Calculated properties

InScN$_{2}$ (R-3m), +2% equibiaxial strain in (0001); PBE; energy relative to the unstrained cell 11.65 meV/atom; mean in-plane stress, positive in tension 7.638 GPa
BaSrHf2O6 (P4/mmm), +1% biaxial strain in the (100) plane; PBEsol; energy relative to the unstrained cell 3.176 meV/atom; mean in-plane stress, positive in tension 3.803 GPa